First-principles data

AlSiTe3 (P-31m) by HSE06 → theoretical band gap 1.79 eV
cristobalite-type phosphorus oxynitride (I2_12_12_1) by optB86b-vdW → theoretical band gap 5.08 eV
Tm2PtCu3 (R-3m) by r²SCAN (remark: 4f levels left out) → theoretical band gap 0.00 eV
LuAP (Imma) by HSE06 → theoretical band gap 6.29 eV
Rb2CuCrCl6 (Fm-3m) by r2SCAN+U → theoretical band gap 0.74 eV
Pb3HgBr6 (P21/m) by HSE06 → theoretical band gap 2.87 eV
Mn4SnTe5 (C222_1) by r2SCAN+rVV10 → theoretical band gap 0.51 eV
Li2AuAs (P3_121) by r²SCAN → theoretical band gap 1.11 eV
CaEuPb (Pnma) by r²SCAN → theoretical band gap 0.00 eV
KLiSiF6 (P6_3mc) by r2SCAN0 → theoretical band gap 11.56 eV
KPd3Br7 (P2) by HSE06 → theoretical band gap 2.26 eV
Rb2KAgO2 (Ibam) by HSE06 → theoretical band gap 3.02 eV
PbBeO3 (R-3c) by r²SCAN → theoretical band gap 1.10 eV
C2HO2NS2 (P2_1/c) by r2SCAN+D4 → theoretical band gap 3.02 eV
CsLi2Sb (Pmmn) by PBE → theoretical band gap 0.83 eV
PrGa (Cmcm) by r²SCAN (remark: 4f levels left out) → theoretical band gap 0.00 eV